Computed values

crystal  space group  method  remark  theoretical E_gap [eV]
Rh₃RuCa₂Si₄  P-4m2, No. 115  DFT (r2SCAN)  -  0.00
Ti₂Cr₃Mn₃O₁₆  P1, No. 1  hybrid DFT (HSE06)  -  2.17
C₇H₅ClN₄  P-1, No. 2  hybrid DFT (HSE06)  -  3.95
Y4CoSb  P21/m  DFT (r2SCAN)  -  0.00
Sc₂Ba₉Si₆O₂₄  R-3, No. 148  hybrid DFT (HSE06)  -  6.20
SmPdSb2  P4/nmm  DFT (r2SCAN)  4f levels left out  0.00
NiZr₂Si₂  C2/m, No. 12  hybrid DFT (HSE06)  -  0.00
cadmium metagermanate ilmenite  -  hybrid DFT (HSE06)  -  3.36
ZnMg₂F₆  Pnnm, No. 58  hybrid DFT (HSE06)  -  7.89
In3GaO6  R-3  hybrid DFT (HSE06)  -  3.00
Nb₈LiO₁₄  Pbam, No. 55  hybrid DFT (HSE06)  -  0.12
C₁₂H₁₈N₂O₂  C2/c, No. 15  r2SCAN+rVV10  -  3.36
Mn₅PbCl₁₂  C2/m, No. 12  hybrid DFT (HSE06)  -  4.72
Sc₂S₂ICl  Pmm2, No. 25  hybrid DFT (HSE06)  -  2.59
C11H9CdN7O4  P-1  hybrid DFT (HSE06)  -  4.14
Rh₃Fe₂Y₂B₄  Fmmm, No. 69  DFT (r2SCAN)  -  0.00
VCo₃Se₂S₂  Cmm2, No. 35  DFT (r2SCAN)  -  0.75
LaAuZnAs2  P3m1  hybrid DFT (HSE06)  -  0.00
K₂NaH₂IO₆·4H₂O  P-1, No. 2  hybrid DFT (HSE06)  -  4.76
CuRhTeO6  P-31c  hybrid DFT (HSE06)  -  0.39
IrNaCs₃O₄  C2/c, No. 15  hybrid DFT (HSE06)  -  2.43
NaBaFeH6  F-43m  hybrid DFT (HSE06)  -  3.13
LiTlTiF6  P312  hybrid DFT (HSE06)  -  4.90
CsNpTe2Cl  P21/m  r2SCAN+rVV10  -  0.80